Compound  Symmetry  System  Theory  Energy in RPBE above the mixture of its competing phases [meV per atom]
Dy3BiGe3S12  R3c  compare: mixture  RPBE against the same mixture  98
K3CuMo2O8  C2/c  compare: mixture  RPBE against the same mixture  -11